| Crystal | Space group | System | Functional | Remark | Result |
|---|---|---|---|---|---|
| Cu$_2$AgAu$_2$Pd$_2$ | C2/m, monoclinic | - | GGA-PBEsol | - | density of states within about 0.2 eV of the Fermi level 0.294 states/eV per atom; shear modulus (Hill average) 40.34 GPa; Young's modulus (Hill average) 112.2 GPa; Poisson's ratio (Hill average) 0.391; longitudinal speed of sound in a polycrystal 4.070 km/s; transverse speed of sound in a polycrystal 1.721 km/s |
| Ti3Co2Ga3 | P-62m | (10-10) surface, 17.1 Å film | GGA-PBEsol | - | density of states within about 0.2 eV of the Fermi level 0.705 states/eV per atom |
| Mn2PtPd | Pmmm | (110) surface, 8.9 Å film | BLYP | not the ground state | density of states within about 0.2 eV of the Fermi level 0.466 states/eV per atom; spin polarisation near the Fermi level -14.80 %; largest spin moment on one atom 3.903 μB |
| Ni$_2$Pt$_2$W | C2/m, monoclinic | (001) facet, 8.6 Å slab | r²SCAN | - | density of states within about 0.2 eV of the Fermi level 1.081 states/eV per atom |
| Al$_3$Cu$_2$Ru | P4/mmm, tetragonal | - | GGA-PBEsol | - | density of states within about 0.2 eV of the Fermi level 0.197 states/eV per atom; shear modulus (Hill average) 83.15 GPa; Young's modulus (Hill average) 211.8 GPa; elastic constant C11 240.0 GPa; elastic constant C12 130.2 GPa; elastic constant C13 109.6 GPa |
| InIrY$_2$ | P4/mmm, tetragonal | (110) facet, 9.7 Å slab | BEEF-vdW | - | density of states within about 0.2 eV of the Fermi level 0.681 states/eV per atom |
| Sn$_2$Ir$_2$Mg | P$\bar{3}$m1, trigonal | (0001) facet, 10.8 Å slab | GGA-PBEsol | - | density of states within about 0.2 eV of the Fermi level 0.468 states/eV per atom |
| RbAgInCl6 | C2 | (100) surface, 10.4 Å film | HSE | - | density of states within about 0.2 eV of the Fermi level 0.415 states/eV per atom |
| HfTaS2Se2 | No. 8 | - | rVV10 | - | density of states within about 0.2 eV of the Fermi level 0.383 states/eV per atom |
| Mg3CuAl3Ge2 | P-62m | (10-10) surface, 11.6 Å film | HSE | - | density of states within about 0.2 eV of the Fermi level 0.216 states/eV per atom |
| GaNiFeMn | F$\bar{4}$3m, cubic | (110) facet, 4.0 Å slab | r²SCAN | - | density of states within about 0.2 eV of the Fermi level 0.616 states/eV per atom; spin polarisation near the Fermi level -39.52 %; largest spin moment on one atom 4.061 μB |
| Sn$_2$Mn$_3$ | - | (10$\bar{1}$1)-oriented film, about 9 Å thick, with gallium in place of the outermost tin | r²SCAN | doubtful: the result may owe much to the strain of another method's geometry | density of states within about 0.2 eV of the Fermi level 0.786 states/eV per atom; spin polarisation near the Fermi level -14.27 %; largest spin moment on one atom 3.439 μB |
| Zn$_4$Pt$_5$Zr | P4/mmm, tetragonal | (110) facet, 4.1 Å slab | LDA | doubtful | density of states within about 0.2 eV of the Fermi level 0.479 states/eV per atom |
| Au$_5$Hf$_3$ | P4/mmm, tetragonal | (110) facet, 7.4 Å slab | LDA | - | density of states within about 0.2 eV of the Fermi level 0.701 states/eV per atom |
| PtAuAgZn | P4mm | - | HSEsol+SOC | - | density of states within about 0.2 eV of the Fermi level 0.230 states/eV per atom; mean Fermi velocity 10.79 10⁵ m/s |
| NiPtFe$_2$ | R$\bar{3}$m, rhombohedral | (10$\bar{1}$0) facet, 6.8 Å slab | GGA-PBEsol | - | density of states within about 0.2 eV of the Fermi level 1.014 states/eV per atom; spin polarisation near the Fermi level -59.94 %; largest spin moment on one atom 2.977 μB |